First-principles data

We ran DFT (PBEsol) on Mg,Mo-codoped polar orthorhombic ZrO2 (Pca2₁) with 6.25% Mg and 6.25% Mo on the cation sites (zero external stress, one Zr28Mg2Mo2O64 SQS supercell, one domain, index 1 for the long axis and 3 for the polar axis, pointing along P relative to fluorite) (remark: not checked against measurements) and found that its elastic constant C44 is 74 GPa, its elastic constant C55 is 71 GPa and its elastic constant C66 is 104 GPa. We ran DFT (PBEsol) on polar orthorhombic (Pca21) HfO2 with Mg on 3.12% of the cation sites and Ta on 6.25% of the cation sites (stress-free, one quasi-random Hf29Ta2MgO64 cell, single domain, axis 1 the long one and 3 along the polarization as counted from fluorite) (remark: not checked against measurements) and found that its elastic constant C44 is 89 GPa, its elastic constant C55 is 89 GPa and its elastic constant C66 is 129 GPa. When Mg,W-codoped polar orthorhombic ZrO2 (Pca2₁) with 6.25% Mg and 6.25% W on the cation sites (zero external stress, one Zr28Mg2W2O64 SQS supercell, one domain, index 1 for the long axis and 3 for the polar axis, pointing along P relative to fluorite) is calculated with DFT (r2SCAN) (remark: not checked against measurements), the elastic constant C44 is 79 GPa, the elastic constant C55 is 69 GPa and the elastic constant C66 is 105 GPa. When polar orthorhombic (Pca21) HfO2 with Y on 12.5% of the cation sites and compensating vacancies on 3.12% of the O sites ((001) film at -2% biaxial strain, one quasi-random Hf28Y4O62 cell, single domain, axis 1 the long one and 3 along the polarization as counted from fluorite) is calculated with DFT (PBEsol) (remark: not checked against measurements), the elastic constant C44 is 75 GPa, the elastic constant C55 is 72 GPa and the elastic constant C66 is 109 GPa. When Si,Sn-codoped polar orthorhombic ZrO2 (Pca2₁) with 3.12% Si and 3.12% Sn on the cation sites (zero external stress, one Zr30SiSnO64 SQS supercell, one domain, index 1 for the long axis and 3 for the polar axis, pointing along P relative to fluorite) is calculated with r2SCAN+rVV10 (remark: not checked against measurements), the elastic constant C44 is 78 GPa, the elastic constant C55 is 65 GPa and the elastic constant C66 is 106 GPa. When vacancy-compensated, anion-doped Pca2₁ HfO2 with N on 3.12% of anion sites and 1.56% of O sites empty ((001) film, ε_biaxial = 0%, Hf32O61N2 per cell, monodomain, long axis ∥ x_1, P (vs. fluorite) along +x_3) is calculated with DFT (PBEsol) (remark: not checked against measurements), the elastic constant C44 is 86 GPa, the elastic constant C55 is 88 GPa and the elastic constant C66 is 123 GPa. When ZrO2 (polar orthorhombic, No. 29) doped with Sc on 3.12% of cation sites and H on 1.56% of anion sites (zero external stress, one Zr31ScO63H SQS supercell, one domain, index 1 for the long axis and 3 for the polar axis, pointing along P relative to fluorite) is calculated with hybrid DFT (HSE06) (remark: not checked against measurements), the elastic constant C44 is 87 GPa, the elastic constant C55 is 82 GPa and the elastic constant C66 is 119 GPa. We ran DFT-LDA on Pca2₁ Hf0.75Zr0.25O2 with 6.25% Ca on cation sites, compensated by vacancies on 3.12% of O sites (zero external stress, one Hf23Zr7Ca2O62 SQS supercell, one domain, index 1 for the long axis and 3 for the polar axis, pointing along P relative to fluorite) (remark: not checked against measurements) and found that its elastic constant C44 is 85 GPa, its elastic constant C55 is 82 GPa and its elastic constant C66 is 114 GPa. When HfO2 (polar orthorhombic, Pca2_1) co-doped with La on 3.12% and Y on 3.12% of cation sites, with charge-compensating vacancies on 1.56% of the O sublattice (zero external stress, one Hf30LaYO63 SQS supercell, one domain, index 1 for the long axis and 3 for the polar axis, pointing along P relative to fluorite) is calculated with hybrid DFT (HSE06) (remark: not checked against measurements), the elastic constant C44 is 93 GPa, the elastic constant C55 is 82 GPa and the elastic constant C66 is 120 GPa.